First-principles data

crystal; symmetry; system; theory; remark; result
K2HfBrI5; I4mm; -; r²SCAN; doubtful; hole mass (harmonic mean over directions) 0.773 m_e
Sr2BiSb2; Immm; -; PBEsol; -; energy of formation -0.81 eV per atom
CaZn5S4Te2; P3m1; -; PBEsol; doubtful: the gap is so narrow that the bands may be crossed or inverted; computed band gap 0.14 eV
PdCuGa2; P4/mmm; -; MACE-MPA-0 (machine-learned potential); -; volume 14.4 Å³ per atom
Sn2GeSi2; R-3m; -; PET-MAD-S 1.6 (machine-learned potential); -; "shear modulus (Hill average) 29.78 GPa; Young's modulus (Hill average) 76.41 GPa; elastic constant C11 98.27 GPa; elastic constant C12 38.07 GPa; elastic constant C13 33.88 GPa; elastic constant C33 121.3 GPa"
YAgSe2; P2/m; -; r²SCAN; -; mean distance from the Se site to its 5 nearest neighbours 2.805 Å
Ir3Ga2Al; P4/mmm; -; PBEsol; -; volume 13.6 Å³ per atom
HfTi2VN4; P3m1; -; HISS; -; computed band gap 0.00 eV
SrAg2GeS3Se; P1; -; HISS; -; hole mass (harmonic mean over directions) 0.420 m_e
Ru3InSiGe; I4/mmm; -; r²SCAN; -; lowest optical phonon at the zone centre (negative if imaginary) -45.90 cm⁻¹
B6Ge; R-3m; -; PET-OMat-S (machine-learned potential); -; energy of formation 0.06 eV per atom
TiMoGeSi3; C2; -; PBEsol; -; energy of formation -0.53 eV per atom
orthorhombic SiS2; Ibam; -1.5% uniaxial strain along [010]; SevenNet-l3i5+D3(BJ) (machine-learned potential); -; "energy relative to the unstrained cell 0.173 meV/atom; uniaxial stress, positive in tension -0.157 GPa"
CaPtPb2O6; Cmmm; -; HSE06; -; volume 13.8 Å³ per atom
FrAgCu2Se2; C2/m; -; PBEsol; -; energy of formation -0.36 eV per atom
CsKRb2Mg4Sb4; I4mm; -; vdW-DF2; -; volume 36.5 Å³ per atom